DFT results

compound	space group	case	theory	remark	⁹¹Zr anisotropic hyperfine coupling constant b (A∥ = a + 2b) [MHz]
monoclinic zirconium oxide	P2_1/c	substitutional Ga on the Zr site, charge +2, spin 3/2, about C1 symmetry, nucleus: Zr with 7 O at 2.02 to 2.29 Å, 2.29 Å from the atom with the most spin	PBEsol on HSE06 geometries	a lower, rearranged state exists; the isotropic part lacks core polarization	-0.28